r2SCAN+rVV10 predicts that CsCdThPSe2 (space group Cmcm, no. 63) has a mean atomic volume of 31.3 Å3/atom.
r2SCAN+D4 gives Bi8Se (space group P-3m1) a mean atomic volume of 33.0 Å3/atom.
r2SCAN+rVV10 gives zinc-blende Ge0.5Si0.5 a mean atomic volume of 21.2 Å3/atom.
DFT (r2SCAN) predicts that Cs2Cu4TiMoTe4Se4 (space group C2) has a mean atomic volume of 33.1 Å3/atom.
optB86b-vdW gives RuO4 (space group C2/c, no. 15) a mean atomic volume of 15.4 Å3/atom.
r2SCAN+rVV10 predicts that RbScHf2Se6 (space group P-31m, no. 162) has a mean atomic volume of 31.5 Å3/atom.
DFT (r2SCAN) predicts that Zr2MoCN (space group P4/nmm, no. 129) has a mean atomic volume of 13.3 Å3/atom.
r2SCAN+rVV10 gives Ta2W2O11 (space group C2/m, no. 12) a mean atomic volume of 13.8 Å3/atom.
DFT (r2SCAN) predicts that Ni4GaGe3 (space group P21/m, no. 11) has a mean atomic volume of 13.2 Å3/atom.
hybrid DFT (HSE06) predicts that ordered CuGa0.5Al0.5S2 (space group I-4, no. 82) has a mean atomic volume of 18.8 Å3/atom.
hybrid DFT (HSE06) predicts that ordered Rb0.5Na0.5ScO2 (space group P63/mmc, no. 194) has a mean atomic volume of 13.1 Å3/atom.
r2SCAN+U gives Rb2Cu3O4 (space group C2/m, no. 12) a mean atomic volume of 17.1 Å3/atom.